Calculated properties

At the r2SCAN with HSE06 band edges level, Rh_Zn in ordered ZnSe0.25S0.75 [P-43m] (ordered phase of the alloy, optimal growth conditions for incorporation, chemical potentials of -0.14 eV (Rh) and -0.94 eV (Zn) relative to their elemental references) (remark: not checked against measurements) shows an energy of defect formation with the Fermi level at the gap centre of 1.72 eV.
At the r2SCAN+rVV10 level, antipolar orthorhombic (Pbca) Hf0.5Zr0.5O2 with Sr on 6.25% of the cation sites and compensating vacancies on 3.12% of the O sites (clamped to the polar phase's (111) plane at 0% biaxial strain, in its own lowest orientation, one quasi-random Hf15Zr15Sr2O62 cell) shows an effective coordination number around Sr of 6.0, an average bond length of Sr of 2.465 angstrom, an effective coordination number around Hf of 6.6, an average bond length of Hf of 2.126 angstrom, an effective coordination number around Zr of 6.5 and an average bond length of Zr of 2.144 angstrom.
At the rev-vdW-DF2 level, the band of the bend of OH bonded to Si (mixed with the Si-O stretch of OH bonded to Si; 3 modes per cell) at the reacting site after the step O-H* + O-HfBr3* → (O)2HfBr2* + HBr (earlier: HfBr4 binds at O-H and loses Br as HBr) on amorphous SiO2 slab bearing 4.1 OH per square nanometer of surface (computational cell 1.5 nm² in area) (remark: not checked against measurements; one small patch, and a learned potential made the glass; the product may have lower forms; less sure, as it couples to atoms that were held) shows an infrared intensity per cell for polarization perpendicular to the surface of 82 km/mol.
According to r2SCAN, amorphous TiSi with one added Pt atom (initially placed in the largest voids and relaxed, averaged over sites) (remark: this method missed its lab check; a learned potential made the glass; single hops understate the barrier to diffusion) has a lowest hopping barrier (single jump) of 1.44 eV and a solution energy at the saddle point of the lowest-barrier hop, relative to bulk Pt of 0.09 eV.
According to r2SCAN, phosphorus on the indium site near the Al2O3/InP(001) interface (In-terminated InP) (0.4 Å deep in InP, measured from interface 1 (upper cation-terminated (001) face of InP against Al2O3), 3 O + 2 P neighbours) (remark: one site in one model; one charge is only metastable; the same calculation in HSE06 missed its lab check) has a (-1/-2) charge transition level above the VBM of InP of 1.25 eV.
At the RPBE ΔSCF on r2SCAN+rVV10 geometries level, a C atom (in C6H6, which has no bond to the surface; bonded to H and 2 C; one of 6 alike) of reacted (benzene)(1,3-cyclohexadiene)ruthenium (split into C6H8Ru (on O and Ru) and C6H6 (with no bond to the surface)) on 0.25 ML O(hcp)/Ru(0001)-(2×2) (coverage = 0.99/nm2) (remark: its lab check passed, but had no case like this; other products may be lower; a charge-transfer final state, so the main line may lie higher) shows a C 1s core-level binding energy relative to EF (calibrated against one experimental peak) of 284.17 eV.
According to DD-r2SCAN, the Ca_Al-Zr_Al complex in wurtzite aluminum nitride (ground-state structure at each charge state q) (remark: its two charges lie on unlike sites or axes; not checked against measurements) has a (+1/0) CTL above the VBM of 1.17 eV, a d(ET − EV)/dp, +1/0 level of 3 meV/GPa and a rate of change with pressure of EC − ET for the (+1/0) level of 41 meV/GPa.
According to HSE06, F on As's site in zinc-blende GaAs [F-43m] (net spin 1 μB at charge +1 and 0 μB at charge 0) (remark: one charge is never the lowest (negative U); it has rearranged away from the named sites; one vibration describes it poorly; from an extrapolated curve; such barriers missed their lab check, and real ones can be far lower) has a Marcus-theory energy barrier to electron capture, initial charge +1 of 0.02 eV and an Eb (Marcus), hole capture, q = 0 of 0.08 eV.
At the RPBE//rev-vdW-DF2 level, Mo(PhEt)2 adsorbed on Mo(110) precovered with 0.6 PhEt per nm² (1.75 nm² cell, PhEt: ethylbenzene) (remark: the same calculation in rev-vdW-DF2 missed its lab check on clean surfaces) shows an adsorption energy E_ads (negative = bound) of 0.45 eV and an adsorption energy penalty vs. the clean surface (positive = weaker binding) of 0.24 eV.
At the HSE06 on r2SCAN geometries level, an In atom (bonded to 5 O at 2.09 to 2.18 Å) in amorphous indium gallium zinc oxide with an atomic ratio of In:Ga:Zn = 4:1:1 (melt-quench model no. 5, without defects) (remark: such values missed their lab check, which had only other elements; a learned potential made the glass) shows a ¹¹⁵In nuclear quadrupole coupling constant (C_Q) of 272 MHz.
At the PBE0-D3(BJ)//ωB97X-D3(BJ) level, the gas-phase dissociative electron attachment e⁻ + Ge(MeCp)2 → Ge(MeCp) + MeCp⁻ (remark: not checked against measurements) shows a minimum energy thermochemically required for the reaction at 0 K of 1.12 eV.
According to HSE06, Ir_Si in β-silicon nitride [P6_3/m] (charge -1, spin 1, about Cs symmetry, nucleus: Si with 4 N at 1.66 to 1.75 Å, 3.06 Å from the atom with the most spin, mean of 2 alike) (remark: the ground state is unsure) has a N↑ − N↓ in the atom's Voronoi cell of 0.017 electrons, an integrated s spin density inside the atomic PAW sphere of 0.003 electrons, a p-projected spin magnetization within the atom's PAW sphere of 0.004 electrons and an integrated d spin density inside the atomic PAW sphere of 0.006 electrons.
At the binary-encounter-Bethe (BEB) theory on G0W0 levels//ωB97X-D3(BJ) level, gaseous GaMe(O2CH) (name: (formato)(methyl)gallium) (remark: not checked against measurements) shows an electron-impact TICS at 50 eV of 10.5 Å², an electron-impact TICS at 70 eV of 11.4 Å², an electron-impact TICS at 100 eV of 11.4 Å², an electron-impact TICS at 200 eV of 9.55 Å², an electron-impact TICS at 500 eV of 6.01 Å² and an electron-impact TICS at 1000 eV of 3.79 Å².
At the r2SCAN+rVV10 level, the reaction 1/2 F2(g) → F(surface) on F adsorbed on clean Au(111), coverage 4.6 nm⁻² (periodic surface cell, 0.87 nm² in area) (remark: this method missed its lab check) shows a mean reaction energy between zero coverage and this coverage of -1.96 eV and a ΔEr averaged over the coverage interval starting at 3.4 nm⁻² and ending at this coverage of -1.89 eV.
According to LC-ωPBE-D3(BJ)/SMD//B3LYP-D4, the Si-C bond-breaking step in the wet etch of Si(OSiH3)(OH)2-CH3 (low-k organosilicate glass cluster model) by aqueous F⁻ with NH4⁺ (with 3 extra water molecules treated explicitly, 1 mol L⁻¹ preassembled etchant, via an associative pathway) (remark: this method missed its lab check) has a Gibbs free energy barrier at 25 °C (largest rise from the reactants or any preceding minimum) of 177.0 kJ mol⁻¹ and a log10 k (Eyring, per bond, k in s⁻¹, 25 °C, 1 M preassociated etchant) of -18.2.
At the optB88-vdW//rev-vdW-DF2 level, Al(CH3)2 adsorbed on Al-terminated γ-TiAl(110) precovered with 10.2 CH3 per nm² (slab area 1.37 × 10⁻¹⁴ cm² per cell) (remark: the same calculation in rev-vdW-DF2 missed its lab check on clean surfaces; the surface itself rearranges; a bond is so stretched that an adsorbate may be little more than its pieces; the layer rearranges into a higher form than its reference, and a lower one may exist; an adsorbed state may be short-lived; the layer has a lower arrangement that the search missed; may include a further rebuilding of the surface) shows a formation energy w.r.t. Al(s) + CH4(g) + H2(g) of 1.90 eV and an adsorption energy penalty vs. the clean surface (positive = weaker binding) of 1.48 eV.